Relaxed structures from a DFT study of interstitial H near the interface of orthorhombic HfO2(100) on amorphous SiO2

They can include metastable forms and reference structures, such as a clean host or a free molecule. Learned potentials proposed many of the starting structures, and made any amorphous part.

A periodic cell (HHf100O348Si74, net moment 1 μB), relaxed in HSE06:
523
Lattice="11.312 11.2991 0 -11.2096 11.2991 0 0 0 25.829" pbc="T T T"
O -1.616 7.972 0.01
O -0.091 10.224 0.034
O -0.027 21.524 0.049
O -4.479 12.322 0.127
O -1.567 19.267 0.056
O 2.849 6.014 0.171
O -6.312 7.618 0.217
O 4.914 7.682 0.176
O 6.814 12.329 0.208
O 2.934 17.3 0.157
O 0.316 6.745 0.332
O -4.015 8.825 0.256
O 7.244 8.807 0.251
O -1.935 13.176 0.255
O 9.353 13.223 0.276
O 0.396 18.071 0.321
O -8.79 10.921 0.383
O 2.447 10.928 0.378
O 4.927 15.419 0.431
O -6.358 15.434 0.639
Hf -2.206 4.105 0.937
Hf 1.048 4.928 0.92
Hf -8.787 13.14 0.94
Hf 2.445 13.148 0.942
Hf -2.111 15.391 0.894
Hf 1.137 16.266 0.951
Hf -7.711 9.276 1.081
Hf 3.553 9.331 1.085
Hf 0.004 8.572 1.181
Hf 0.029 19.87 1.203
Hf 4.596 5.969 1.261
Hf -4.441 10.641 1.27
Hf 6.843 10.597 1.321
Hf -5.273 14.004 1.325
Hf 4.678 17.148 1.285
Hf -3.057 7.372 1.408
Hf -0.775 11.911 1.425
Hf 10.497 11.925 1.425
Hf 5.936 14.054 1.361
Hf -3.027 18.631 1.469
O -2.49 10.704 1.749
O 8.812 10.756 1.749
O -0.411 3.695 1.834
O -6.976 12.849 1.767
O 4.262 12.897 1.791
O -0.31 14.928 1.786
O -4.702 6.188 1.883
O 1.863 8.419 1.896
O -4.671 17.444 1.856
O 1.906 19.721 1.885
O 0.964 1.109 2.449
O 2.005 3.425 2.424
O -5.946 10.052 2.409
O 5.248 10.068 2.385
O 1 12.387 2.446
O -3.554 14.635 2.402
O 7.723 14.613 2.419
O 2.078 14.696 2.438
O -2.205 16.79 2.463
O -2.399 5.59 2.57
O -7.108 7.879 2.645
O -1.357 7.899 2.552
O 4.171 7.872 2.61
O -1.328 19.23 2.592
O -0.26 10.187 2.665
O -4.734 12.313 2.713
O 3.271 16.865 2.656
O -0.19 21.504 2.677
O 3.372 5.558 2.75
O 6.506 12.297 2.755
O 7.434 8.885 2.873
O 0.77 17.418 2.934
O 0.768 6.094 2.952
O -3.78 8.661 2.966
O -8.241 10.67 3.031
O 2.996 10.673 3.019
O 5.35 15.295 3.031
O -1.483 1.631 3.116
O -1.439 12.921 3.102
O -5.908 15.035 3.22
Hf 0.236 2.831 3.607
Hf -4.226 5.094 3.639
Hf 2.434 7.303 3.607
Hf -6.629 11.803 3.589
Hf 4.629 11.801 3.594
Hf 0.316 14.147 3.594
Hf -4.021 16.53 3.623
Hf 2.458 18.591 3.597
Hf -2.016 9.663 3.702
Hf 9.258 9.697 3.701
Hf -0.978 6.275 4.007
Hf -5.63 8.557 3.962
Hf 5.653 8.55 3.953
Hf -9.993 10.842 3.983
Hf 1.252 10.839 3.977
Hf -3.264 13.118 4.007
Hf 7.97 13.11 4.023
H -5.49 14.625 3.991
Hf 3.477 15.356 4.009
Hf -0.967 17.606 4.001
Hf 3.309 4.053 4.067
O -0.961 4.226 4.515
O -5.444 6.505 4.481
O 5.806 6.499 4.486
O 1.253 8.74 4.502
O -3.186 11.069 4.521
O -7.76 13.246 4.462
O 3.541 13.266 4.465
O -0.905 15.509 4.508
O 1.31 20.053 4.502
O 8.103 11.085 4.558
O 0.512 1.287 5.019
O -1.725 8.078 5.036
O -6.209 10.325 5.016
O 5.058 10.31 5.006
O 0.559 12.592 5.013
O -3.951 14.885 5.036
O 2.699 5.814 5.144
O 7.327 14.861 5.054
O 2.799 17.108 5.106
O -1.687 19.405 5.059
O 1.636 3.533 5.231
O -2.817 5.812 5.193
O 3.925 8.048 5.218
O -7.32 8.055 5.245
O -0.583 10.339 5.243
O 1.729 14.841 5.211
O -2.71 17.09 5.234
O -5.06 12.622 5.293
O 6.216 12.596 5.323
O -0.518 21.646 5.251
O 0.151 6.507 5.734
O -4.327 8.806 5.669
O 6.937 8.794 5.65
O -8.806 11.043 5.73
O 2.462 11.049 5.709
O -6.589 15.527 5.725
O 4.712 15.553 5.718
O 0.23 17.821 5.706
O -2.09 13.319 5.751
O 9.189 13.338 5.757
Hf 0.128 19.9 6.25
Hf -2.194 4.081 6.281
Hf 4.559 6.314 6.252
Hf 0.073 8.595 6.251
Hf -4.437 10.867 6.255
Hf 6.83 10.854 6.265
Hf -8.919 13.078 6.278
Hf 2.347 13.098 6.259
Hf -2.124 15.356 6.288
Hf 4.608 17.621 6.263
Hf -3.175 7.403 6.576
Hf -7.619 9.638 6.605
Hf 3.637 9.637 6.591
Hf -0.885 11.927 6.598
Hf 10.366 11.93 6.6
Hf 1.411 16.422 6.636
Hf -3.115 18.705 6.583
Hf 1.344 5.123 6.677
Hf -5.373 14.174 6.683
Hf 5.885 14.17 6.654
O -4.861 6.213 7.105
O 1.914 8.52 7.124
O -4.808 17.5 7.099
O 1.967 19.824 7.132
O -0.373 3.967 7.176
O -2.624 10.794 7.159
O 8.639 10.793 7.172
O -7.098 13.039 7.19
O 4.161 13.041 7.184
O -0.305 15.264 7.162
O 0.82 1.133 7.584
O -1.4 7.936 7.625
O -5.862 10.21 7.634
O 5.392 10.204 7.629
O 0.882 12.435 7.578
O -1.342 19.23 7.631
O 3.148 5.64 7.691
O -3.595 14.729 7.71
O 7.659 14.73 7.704
O 3.195 16.946 7.674
O -2.518 5.671 7.816
O -6.995 7.948 7.843
O 4.269 7.943 7.823
O -0.265 10.177 7.794
O -2.463 16.968 7.823
O -0.214 21.473 7.803
O 1.977 3.378 7.918
O -4.712 12.462 7.942
O 2.037 14.681 7.907
O 6.548 12.456 7.952
O 0.766 6.25 8.347
O -3.759 8.53 8.322
O 7.501 8.533 8.312
O 0.82 17.541 8.332
O -1.523 1.74 8.421
O -8.189 10.781 8.367
O 3.07 10.772 8.355
O -1.467 13.045 8.408
O -5.968 15.244 8.422
O 5.291 15.246 8.415
Hf 0.177 2.87 8.932
Hf -4.34 5.199 8.889
Hf 2.507 7.405 8.857
Hf -2.07 9.701 8.853
Hf 9.197 9.701 8.861
Hf -6.486 11.937 8.938
Hf 4.771 11.936 8.93
Hf 0.242 14.172 8.925
Hf -4.281 16.501 8.892
Hf 2.55 18.7 8.858
Hf -10.04 10.778 9.135
Hf 1.222 10.782 9.128
Hf -1.096 6.398 9.169
Hf -1.035 17.695 9.165
Hf 3.41 4.025 9.334
Hf -5.577 8.671 9.274
Hf 5.683 8.672 9.268
Hf -3.303 13.217 9.332
Hf 7.95 13.217 9.331
Hf 3.466 15.322 9.328
O 1.212 8.733 9.64
O 1.261 20.028 9.647
O -5.582 6.578 9.675
O 5.681 6.581 9.671
O -0.985 4.333 9.817
O -0.93 15.628 9.812
O -3.017 11.218 9.939
O 8.247 11.218 9.95
O -7.689 13.252 9.975
O 3.57 13.251 9.968
O 0.635 1.217 10.088
O 0.683 12.518 10.085
O 2.72 5.818 10.24
O -1.699 8.139 10.212
O -6.113 10.433 10.228
O 5.146 10.432 10.223
O 2.775 17.113 10.235
O -1.646 19.436 10.215
O -0.592 10.341 10.329
O -0.54 21.639 10.336
O -2.881 5.953 10.374
O -3.932 15.002 10.388
O 7.325 15.002 10.387
O -2.826 17.25 10.376
O -7.389 8.169 10.513
O 3.873 8.169 10.5
O 1.599 3.531 10.601
O -5.047 12.751 10.59
O 6.211 12.75 10.594
O 1.651 14.829 10.596
O -4.284 8.922 10.944
O 6.976 8.92 10.936
O 0 6.544 11
O -6.574 15.595 11.033
O 4.685 15.591 11.034
O 0.056 17.84 10.999
O -2.154 2.202 11.136
O -9.004 10.812 11.1
O 2.259 10.816 11.092
O -2.098 13.499 11.13
Hf 4.445 6.383 11.414
Hf 0.126 8.635 11.411
Hf 4.497 17.682 11.416
Hf 0.176 19.933 11.419
Hf -2.254 4.261 11.474
Hf -9.045 12.847 11.488
Hf 2.219 12.849 11.484
Hf -2.198 15.559 11.472
Hf -4.55 10.927 11.64
Hf 6.71 10.926 11.638
Hf -1.259 11.708 11.65
Hf 9.992 11.707 11.653
Hf 1.231 5.256 11.831
Hf -3.056 7.536 11.819
Hf 1.285 16.553 11.83
Hf -3.005 18.834 11.817
O -4.898 6.34 12.137
Hf -5.318 14.342 12.078
Hf 5.943 14.34 12.079
O -4.847 17.636 12.135
O 1.82 8.211 12.269
Hf -7.922 9.47 12.287
Hf 3.341 9.472 12.277
O 1.867 19.51 12.28
O -0.446 3.981 12.492
O -0.391 15.277 12.492
O 0.282 1.478 12.585
O -2.821 11.048 12.56
O 8.434 11.045 12.567
O 0.338 12.778 12.588
O 3.011 5.789 12.805
O 3.061 17.091 12.805
O -1.39 8.16 12.858
O -0.297 10.287 12.902
O -7.745 12.296 12.93
O 3.518 12.3 12.927
O -1.342 19.456 12.861
O -0.254 21.586 12.908
O -2.5 5.788 12.959
O -6.092 10.355 13.046
O 5.167 10.356 13.043
O -2.449 17.085 12.958
O -6.655 7.717 13.14
O 4.607 7.718 13.131
O -5.13 12.561 13.091
O 6.133 12.56 13.094
O 1.893 3.271 13.233
O 1.952 14.571 13.23
O -3.755 15.09 13.194
O 7.506 15.091 13.193
Si 0.282 2.865 13.388
Si 0.342 14.166 13.389
Si -5.175 7.204 13.548
Si 6.086 7.203 13.544
O -3.986 8.243 13.524
O 7.272 8.243 13.519
O -6.676 14.704 13.554
O 4.59 14.707 13.558
Si -6.427 11.81 13.744
Si 4.834 11.81 13.743
O 0.807 5.833 13.752
O 0.857 17.129 13.751
Si -0.942 9.255 13.99
Si -0.898 20.554 13.994
Si -3.463 5.138 14.115
O 2.726 9.842 14.149
Si -3.411 16.437 14.115
O -8.538 9.841 14.159
Si 2.285 6.104 14.293
Si 2.333 17.406 14.294
Si 3.16 3.495 14.352
Si 3.216 14.798 14.354
O -4.797 5.986 14.591
O -4.746 17.286 14.589
O -0.265 2.673 14.845
O 0.329 8.702 14.802
O 0.372 20.002 14.808
O -0.19 13.98 14.851
O 2.89 4.867 15.148
Si 1.901 8.903 15.149
O -2.067 9.59 15.102
O 9.181 9.586 15.103
O 2.944 16.171 15.148
O 2.557 7.418 15.163
O 2.598 18.718 15.169
Si 1.943 20.204 15.158
O -6.452 11.973 15.37
O 4.809 11.972 15.37
O -8.371 13.629 15.434
O 2.899 13.636 15.441
O -2.581 4.973 15.453
O -2.529 16.274 15.454
O -10.834 11.588 15.955
O 0.434 11.593 15.967
Si -0.237 1.756 16.172
Si -0.181 13.061 16.176
Si -7.131 13.118 16.328
Si 4.141 13.121 16.331
O -1.765 7.339 16.412
O -1.727 18.64 16.423
O -6.202 14.454 16.499
O 5.079 14.452 16.498
Si -2.058 8.927 16.595
O -1.74 12.868 16.55
O 9.524 12.857 16.574
Si -2.023 20.228 16.598
Si -1.875 5.757 16.692
O 1.825 9.509 16.669
Si -1.833 17.057 16.699
O 1.862 20.809 16.678
O -0.481 5.002 17.025
O -0.442 16.302 17.044
Si 0.591 10.447 17.125
Si 0.626 21.75 17.124
O -3.763 14.376 17.247
O 0.547 2.621 17.287
O 0.588 13.918 17.307
O 7.514 14.372 17.268
O -3.481 9.13 17.397
O 7.763 9.137 17.397
O -0.816 9.647 17.367
O -0.782 20.952 17.368
Si -5.215 14.882 17.702
Si 6.06 14.886 17.705
O -7.555 12.681 17.835
O 3.72 12.687 17.839
Si -2.574 13.462 17.793
Si 8.704 13.462 17.821
Si -0.22 3.798 18.089
O -2.654 5.561 18.076
Si -0.188 15.093 18.106
O -5.156 16.451 18.12
O 6.123 16.458 18.112
O -2.624 16.86 18.077
O -10.367 11.283 18.478
O 0.93 11.258 18.486
O -3.216 12.237 18.61
O -1.573 3.088 18.665
O 8.07 12.252 18.661
O -1.549 14.379 18.658
Si -4.195 8.894 18.86
Si 7.042 8.9 18.859
Si -3.947 5.796 18.975
O -5.679 14.044 19
O 5.587 14.059 19.006
Si -3.915 17.099 18.976
O -5.809 9.034 19.143
O 5.426 9.041 19.142
O 0.654 4.306 19.319
O -3.96 7.365 19.273
O 7.271 7.369 19.265
Si -6.983 13.144 19.297
Si 4.29 13.151 19.303
O 0.674 15.593 19.347
O 1.232 6.882 19.663
O 1.301 18.161 19.665
O -3.484 9.932 19.876
O 7.751 9.931 19.881
Si 0.317 10.924 19.942
Si -2.804 11.389 19.915
Si 0.372 22.205 19.94
O 10.032 11.218 20.034
O -1.227 11.275 19.986
Si 8.459 11.374 19.953
O 0.593 20.628 20.036
O 0.495 9.344 20.089
O -6.522 11.838 20.099
O 4.759 11.849 20.105
Si 1.142 5.418 20.346
O -7.941 13.958 20.338
O 3.331 13.959 20.346
O -3.814 5.044 20.391
O -8.188 8.681 20.363
O 3.042 8.71 20.358
O -3.774 16.362 20.399
Si 1.184 16.706 20.364
Si 1.513 8.211 20.547
Si 1.589 19.495 20.537
Si -6.585 8.76 20.563
Si 4.647 8.772 20.56
O 2.618 5.096 20.879
O 2.658 16.377 20.9
O -10.231 11.722 21.121
O 1.014 11.754 21.118
O -3.25 12.223 21.198
O -6.149 15.639 21.175
O 5.115 15.651 21.183
O -6.074 7.42 21.317
O 5.139 7.425 21.315
O 8.025 12.184 21.254
Si 3.546 3.897 21.381
Si 3.605 15.192 21.397
O 0.176 5.492 21.648
O -6.217 9.901 21.657
O 5.019 9.905 21.659
Si -6.536 11.469 21.676
Si 4.72 11.477 21.683
Si -4.656 15.92 21.672
Si 6.618 15.904 21.669
O 0.219 16.808 21.663
O 1.068 7.906 22.077
O 1.121 19.222 22.066
O 7.255 14.548 22.246
O -7.953 11.734 22.34
O 3.296 11.752 22.327
O -4.01 14.568 22.253
Si -3.988 12.971 22.381
Si 7.274 12.955 22.418
Si -9.525 11.941 22.538
Si 1.727 11.97 22.533
O 5.785 12.347 22.525
O -5.472 12.357 22.503
O -4.769 5.76 22.804
Si 0.439 6.596 22.81
O -4.758 17.072 22.808
Si 0.498 17.918 22.818
Si -5.802 7.009 22.861
Si 5.425 7.029 22.861
O 3.342 3.665 22.977
O 3.414 14.954 22.993
O 1.383 2.113 23.137
O 1.427 13.439 23.137
O 4.056 6.696 23.64
O 1.235 10.885 23.642
O 4.136 17.976 23.624
O -0.922 6.752 23.658
O -5.095 8.208 23.717
O 6.143 8.235 23.695
O -10.011 10.863 23.655
O -3.127 12.678 23.726
O -0.854 18.088 23.674
O 8.117 12.685 23.775
O 1.665 17.513 23.841
O 1.59 6.198 23.854
Si 2.504 2.839 24.095
Si 2.556 14.145 24.108
Si 2.789 6.963 24.648
Si 2.879 18.242 24.642
O 3.355 13.036 24.941
O -7.871 13.063 24.94
O 2.724 19.769 25.143
Si -1.133 6.426 25.246
O 2.605 8.482 25.151
Si -5.391 8.655 25.221
Si 5.88 8.701 25.201
Si -10.095 11.055 25.239
Si 1.148 11.068 25.226
Si -3.3 13.177 25.221
Si 7.961 13.185 25.275
Si -1.078 17.745 25.26
O 1.867 3.572 25.453
O -0.649 4.771 25.483
O 1.927 14.875 25.471
O -0.565 16.097 25.491
O -6.056 10.076 25.624
O 5.218 10.116 25.62
O -3.821 14.665 25.588
O 7.453 14.683 25.621
O 0.618 1.229 25.748
O 0.639 12.53 25.749
O -2.674 5.884 25.798
O -2.62 17.18 25.776
